Simulation summary

With GGA-PBEsol, we obtain for KNa$_{2}$Sb (Fm$\bar{3}$m, cubic) (biaxial ε$_{∥}$ = +0.8%, (001) plane) a min. optical phonon freq. at Γ (imag. as negative) of 87.95 cm-1, an average lattice thermal conductivity at room temperature of 1.103 W/m·K, a phonon thermal conductivity κ$_{ph}$ in the plane normal to c at room temperature of 1.085 W/m·K, a κ$_{L}$,c(300 K) of 1.138 W/m·K and an average lattice thermal conductivity of the isotopically pure crystal at room temperature of 1.104 W/m·K. With PET-MAD-S 1.6 (machine-learned potential), we obtain for Pb3SnS3Se (R3m) a cell volume per atom of 27.0 Å³ per atom. Calculations on TiZr3SSe7 (P3m1) (+1% biaxial strain in the (0001) plane) with DFT-LDA yield an electronic density of states near the Fermi level (within about 0.4 eV) of 0.261 states/eV per atom, a total energy per atom referenced to zero strain of 1.831 meV/atom and a mean in-plane stress (negative in compression) of 1.329 GPa. With r2SCAN0, we obtain for MgS$_{2}$ (Pa$\bar{3}$, cubic) (biaxial ε$_{∥}$ = +1%, (001) plane) (remark: doubtful: the step to a band edge, which was taken from another method's bands, may not hold here) a computed band-gap energy of 4.55 eV. Calculations on In7Sn2 (P-31m) (+0.8% biaxial strain in the (11-20) plane) with r²SCAN yield a cell volume per atom of 26.8 Å³ per atom. With r²SCAN, we obtain for Ag$_{3}$Bi (Pmmn, orthorhombic) (at the lattice parameters of Ag$_{3}$Sb) (remark: without LO-TO splitting) an ω$_{max}$(Γ) of 141 cm-1. Calculations on Ti4NiAg (Cmmm) (on the lattice of Ti4PdAg) with HISS+SOC yield an electronic density of states near the Fermi level (within about 0.2 eV) of 0.385 states/eV per atom. With GGA-PBEsol, we obtain for Ti$_{4}$AgZn (P4/mmm, tetragonal) a min. optical phonon freq. at Γ (imag. as negative) of 95.36 cm-1, a phonon-limited in-plane resistivity ρ$_{ab}$ at room temperature of 60.74 μΩ cm, a c-axis electron-phonon resistivity at room temperature of 59.89 μΩ cm, a total EPC strength λ of 0.418 and an electronic mean free path at room temperature of 3.379 nm. Calculations on ordered Cd$_{0.8}$Zn$_{0.2}$Se (I$\bar{4}$m2, tetragonal) with B1WC yield a computed minimum direct band gap of 1.456 eV. With HISS, we obtain for ordered MgS$_{0.25}$Te$_{0.5}$Se$_{0.25}$ (Pm, monoclinic) a computed band-gap energy of 2.82 eV. Calculations on KInTe$_{2}$ (I4/mcm, tetragonal) (at the lattice parameters of TlInTe$_{2}$) with HSE yield a computed minimum direct band gap of 1.964 eV. Calculations on Rb$_{2}$LuScS$_{4}$ (P2/m, monoclinic) with GGA-PBEsol yield a static k value of 13.7. With HSE, we obtain for La$_{3}$AlC (Pm$\bar{3}$m, cubic) an electronic density of states near the Fermi level (within about 0.4 eV) of 0.530 states/eV per atom and a highest Γ-point phonon frequency of the simulation cell of 404.0 cm-1. Calculations on HfZrTa2N4 (Pmm2) with GGA-PBEsol yield an electronic density of states near the Fermi level (within about 0.2 eV) of 0.302 states/eV per atom, a Voigt–Reuss–Hill shear modulus of 176.2 GPa, a polycrystalline Young's modulus (Hill) of 445.3 GPa, a ν$_{H}$ of 0.264, an isotropic aggregate V$_{P}$ of 6.492 km/s and a polycrystalline shear wave velocity of 3.679 km/s. Calculations on FeIr2Al3 (P4/mmm) with GGA-PBEsol yield a net magnetization of 0.01 μ_B/atom. Calculations on GeSi$_{3}$C$_{3}$Sn (Cm, monoclinic) (biaxial ε$_{∥}$ = -0.5%, (010) plane) with HSE12s yield a computed band-gap energy of 0.50 eV. Calculations on Sr$_{3}$VPO$_{8}$ (R3m, rhombohedral) with GGA-PBEsol (remark: without LO-TO splitting) yield an ω$_{max}$(Γ) of 1010 cm-1. With SevenNet-0+D3(BJ) (machine-learned potential), we obtain for zinc-blende GaN (F-43m) (+2.4% shear strain between [110] and [001]) a total energy per atom referenced to zero strain of 2.616 meV/atom and a shear stress σ$_{s}$ of 3.032 GPa. Calculations on InGaZnO$_{4}$ (R3m, rhombohedral) (+0.75% [1$\bar{1}$00] uniaxial strain) with r²SCAN yield an a-axis lattice constant of 3.327 Å, a lattice parameter c of 25.71 Å, a theoretical density of 6.381 g/cm³, an average nearest-neighbor distance ⟨d$_{NN}$⟩ of 1.981 Å, a shortest O–neighbor distance in the first coordination shell of 1.914 Å and a maximum first-shell O–neighbour separation r$_{max}$ of 2.200 Å. When InGaZnO4 (R-3m) is measured, the density is 6.1 g/cm³ (single crystal, epitaxial film, X-ray reflectivity). With PET-OMat-S (machine-learned potential), we obtain for ordered In$_{0.6}$Ga$_{0.4}$P$_{0.2}$As$_{0.8}$ (Imm2, orthorhombic) a θ$_{D}$ from elastic constants of 270.5 K. Calculations on TiGeO4 (P2/c) with r²SCAN yield a theoretical density of 5.272 g/cm³, an average nearest-neighbor distance ⟨d$_{NN}$⟩ of 1.878 Å, an a-axis lattice constant of 4.444 Å, a lattice constant b of 5.400 Å, a lattice parameter c of 4.843 Å and a β angle of the conventional unit cell of 91.12 °. Calculations on Ba$_{2}$HfPdO$_{6}$ (Fm$\bar{3}$m, cubic) with HLE17 (remark: doubtful) yield a hole effective mass (harmonic mean over directions) of 3.682 m_0. With HSE, we obtain for Cs$_{2}$NaMoF$_{6}$ (Fm$\bar{3}$m, cubic) a computed band-gap energy of 4.49 eV. With GGA-PBEsol, we obtain for Cd$_{5}$Hg$_{2}$S$_{6}$Se (Imm2, orthorhombic) (+2% [100] uniaxial strain) a min. optical phonon freq. at Γ (imag. as negative) of 21.91 cm-1.